r²SCAN run on InGaZnO4 (P2/m, monoclinic), Al-Sn pair (Al_{Ga}–Sn_{In}), ordered alloy phase finished: lowest energy found relative to the nearest pair (charge +1, 4.9 Å apart) = 0.01 eV, lowest energy found relative to the nearest pair (charge +1, 4.91 Å apart) = 0.01 eV